First-principles data

formula & case & functional & remark & effective coordination number of Sb & largest displacement of Sb from its ideal site [Å] & largest displacement of O from its ideal site [Å] \\
\hline
rutile TiO2 with 4 Sb for Ti and 1 Ti vacancy in 12 formula units & lowest arrangement found, stress-free, space group Pmm2 & r²SCAN+rVV10 & not checked against measurements; the rutile cell can't hold a distortion that may lower it & 5.9 & 0.11 & 0.22 \\